According to SevenNet-l3i5 (machine-learned potential), TaNbO5 in No. 1 (P1-ordered, unlike-pair fraction 33%) (remark: doubtful: the cells may differ in a second way, such as a distortion that only some of them made, so their differences needn't come from the stated change) has a ΔE relative to the Pm configuration of -6.137 meV per atom.